At the PBE0-D3(BJ)/SMD//B3LYP-D4 level, the aqueous cleavage of the Si-O bond of Si(OSiH3)3-OH (a cluster model of SiO2) by HF (3 further explicit waters, etchant at 1 mol/L, associative path) (remark: this method missed its lab check; the change with temperature is unreliable) shows a per-bond log10 TST rate (rate in s⁻¹) for 1 M etchant at T = 80 °C of 1.7.

At the PBE0-D3(BJ)/SMD//B3LYP-D4 level, the aqueous oxidation of the Si-Ge bond of SiH2(OH)-Ge(GeH3)3 (a cluster model of SiGe) by H2O2 (3 further explicit waters, etchant at 1 mol/L, multistep oxidation) (remark: this method missed its lab check; the change with temperature is unreliable; ωB97M-V's barriers for Ge and SiGe are far above those from measured etch rates) shows a per-bond log10 TST rate (rate in s⁻¹) for 1 M etchant at T = 80 °C of -0.2.

According to PBE0-D3(BJ)/SMD//B3LYP-D4, OH⁻-mediated Ga–O bond cleavage in the Ga(OH)<sub>2</sub>(H<sub>2</sub>O)-OSi(OH)<sub>3</sub> cluster model of gallium silicate in aqueous solution (3 further explicit waters, etchant at 1 mol/L, hydrolysis) (remark: this method missed its lab check; the change with temperature is unreliable; the metal has fewer neighbors than in many solids, so may react far more easily than its film; the metal may hold too few waters; ωB97M-V's barriers on metals are below measured ones; forms with a further bridge, which can be much lower, were left out) has a per-bond log10 TST rate (rate in s⁻¹) for 1 M etchant at T = 80 °C of 3.7.

At the ωB97M-V/C-PCM//B3LYP-D4 level, the silicon nitride wet-etch step in which H2O cleaves the Si-N bond of the model cluster Si(NH<sub>2</sub>)<sub>2</sub>F-NHSiH<sub>3</sub> in aqueous solution (1 further explicit water, in pure water, associative path) (remark: this method missed its lab check; the change with temperature is unreliable; ωB97M-V's Si-N barriers are far below those from measured etch rates) shows a log10 of the Eyring rate constant per bond (s⁻¹) in pure water at 80 °C of 0.6 and a log10 of the Eyring rate constant per bond (s⁻¹) in pure water at 160 °C of 1.3.